Simulation summary

Crystal; Symmetry; System; Theory; Remark; Result
Ta2NbIr; P4_2/mmc, no. 131; platinum atom occupying an iridium lattice site, 1 in 8; v2-sregTM; -; density of states within about 0.4 eV of the Fermi energy 0.674 states/eV per atom
CuBSSe (0 1 0) surface; Cc, no. 9; 7.2 Å film; r²SCAN+SOC; -; ionization potential 5.23 eV
IrRh (0 0 1) surface; Pmmn, no. 59; 10.8 Å film; SevenNet-l3i5 (machine-learned potential); -; surface energy 1.99 J m-2
Co3Ag2PdSb6; R-3, no. 148; -; r²SCAN+rVV10; -; "density of states within about 0.4 eV of the Fermi energy 0.594 states/eV per atom; formation energy referenced to the P-3m1 phases of CoPdSb2 and CoAgSb2 8.325 meV per atom"
ZrNbNiP; P2_1/m, no. 11; -; PET-OMat-S (machine-learned potential); -; volume per atom 15.6 Å³ per atom
TlHfS2Cl; P21/m; -; DFT-LDA; doubtful; hole conductivity effective mass (directional harmonic mean) 1.228 m_0
CeRuSi3; I4mm, no. 107; osmium atom occupying a ruthenium lattice site, 1 in 5; DFT (r2SCAN); -; substitution energy 0.30 eV
HfNi6Ga6; C2/m; Ge substituting for Ga (site 3 of 3), 1 in 12; DFT (r2SCAN); -; "lattice parameter along the a axis 9.431 Å; b-axis length 8.509 Å; unit-cell parameter c 4.925 Å; ⟨dNN⟩ (dopant site, 6-fold coordination) 2.418 Å; ΔV/V (per-atom volumes) 0.056 %"
CdHgZn2Te4; Pmm2, no. 25; aluminum atom occupying a zinc lattice site, 1 in 8; PET-MAD-S 1.6 (machine-learned potential); -; substitution energy 0.08 eV
CsZnAs (11-20) surface; P-6m2, no. 187; 10.6 Å film; HISS+SOC; -; calculated bandgap 1.84 eV
YCuAs2 (1 0 0) surface; I4/mmm, no. 139; 5.8 Å film; DFT (r2SCAN); -; electron work function 4.54 eV
Sr3Ta2O8; R-3m, no. 166; -; mBEEF; -; "strong-absorption onset (α = 10 μm⁻¹) 6.148 eV; power reflection coefficient at 589 nm 9.559 %; refractive index n (λ = 589 nm) 1.895; imaginary refractive index (589 nm) 0.000; refractive index n (λ = 193 nm) 2.964; imaginary refractive index (193 nm) 0.603"